Crystal & Method & Remark & Result \\
\hline
B in place of one N atom in the top plane of the TiN(100) surface & RPBE on rescaled rev-vdW-DF2 geometries & the same calculation in rev-vdW-DF2 missed its lab check on pure metals & substitution energy (B taken from gaseous BH3 minus 3/2 H2, N returned to gaseous NH3 minus 3/2 H2) 0.40 eV; segregation energy ΔE_seg referenced to a like site 4.3 Å beneath the surface (negative values favour this site) 0.10 eV \\
Ti in place of one Si atom in the top plane of the Si-terminated hexagonal MoSi2(10-11) surface & r2SCAN+rVV10 on rescaled rev-vdW-DF2 geometries & the same calculation in rev-vdW-DF2 missed its lab check on pure metals & substitutional formation energy E_form (Ti supplied by solid titanium, Si removed to solid silicon) -0.12 eV; segregation energy ΔE_seg referenced to a like site 4.5 Å beneath the surface (negative values favour this site) -0.63 eV \\
Al_Mo in Mo3Si(110) (Si-terminated, site depth 4.1 Å) & r2SCAN+rVV10 on rescaled rev-vdW-DF2 geometries & the same calculation in rev-vdW-DF2 missed its lab check on pure metals & substitutional formation energy E_form (Al supplied by solid aluminum, Mo removed to solid molybdenum) 0.73 eV \\
As_Co defect 1.9 Å beneath the Co/Si-terminated (110) surface of CoSi2 & BEEF-vdW on rescaled rev-vdW-DF2 geometries & the same calculation in rev-vdW-DF2 missed its lab check on pure metals; metastable, as a structure with a displaced host atom lies lower & formation energy of substitutional As on the Co site relative to AsH3(g) − 3/2 H2(g) and ferromagnetic Co(s) 1.57 eV; segregation energy ΔE_seg referenced to a like site 3.8 Å beneath the surface (negative values favour this site) -0.15 eV \\